First-principles data

With PET-OMAD-S (machine-learned potential), we obtain for Al replacing B in Ir2BaBP (space group I4mm, No. 107) (1 in 5) a ΔE_sub of -0.27 eV.
Calculations on Cl replacing S (site 3 of 4) in SnWS4 (space group P-3m1, No. 164) (1 in 24) with N12 (remark: doubtful: it includes the strain energy of another functional's geometry) yield a ΔE_sub of 1.37 eV.